Within r²SCAN, the $\mathrm{Si_{Ga}}$–$\mathrm{Va_{Ga}}$ complex in ZB GaAs (charge 0, Cs symmetry, local vibrational mode: the 3rd highest of 3) (remark: the ground state's spin is unsure) is found to have a ²⁸Si→³⁰Si isotope shift of the harmonic frequency for the defect's Si atom of -9.6 1/cm.

Within r²SCAN+rVV10, the band of the symmetric C-H stretch of CH3 bonded to N (4 modes per cell) at the reacting site after the step Hf-O-H* + SiH(NMe2)3 → Hf-O-SiH(NMe2)2* + HNMe2 (earlier: HfCl4 binds at O-H and loses Cl as HCl, then H2O replaces the grafted group's Cl with OH, releasing HCl (three times)) on α-cristobalite SiO$_2$(101) slab bearing 4.9 single silanols (≡Si-OH) per square nanometer of surface (1.6 nm² surface cell) (remark: the product may have lower forms) is found to have a mean internuclear distance r of the bonds taking part in the stretch of 1.098 Å and an axial component of the bond's Cartesian interatomic force constant of 28.4 eV/Å².

the reaction H2* + Cl* → HCl* + H* on Al-terminated γ-TiAl(110) precovered with 11.0 Cl per nm² (supercell area of 1.37 nm²) was studied in harmonic transition-state theory on optB88-vdW//rev-vdW-DF2 (remark: the same calculation in rev-vdW-DF2 missed its lab check on clean surfaces' barriers; the surface itself rearranges; the layer rearranges into a lower form than its reference; the layer has a lower arrangement that the search missed; the barrier may be too high, as the path starts above the reactants' lowest state; may include a further rebuilding of the surface; the layer is metastable), where its log10(k$_f$/s⁻¹) at 200 °C, per site at unit coverages equals -23.5, its log10(k$_f$/s⁻¹) at 300 °C, per site at unit coverages equals -17.8 and its log10(k$_f$/s⁻¹) at 400 °C, per site at unit coverages equals -13.7.

polar orthorhombic (Pca21) ZrO$_2$ with Ba on 3.12% of the cation sites and Ta on 6.25% of the cation sites (zero external stress, single Zr$_{29}$Ta$_2$BaO$_{64}$ SQS cell, concerted ferroelectric switching by O migration across the cation layers via Pbcm) was studied in r²SCAN+rVV10 (remark: not checked against measurements), where its ferroelectric switching barrier equals 117.6 meV per formula unit, its energy of the switched state referenced to the as-built state, dopants staying on the same sites equals 0.3 meV per formula unit and its spontaneous polarization P$_s$ (half the switched charge along c) equals 66.0 μC/cm².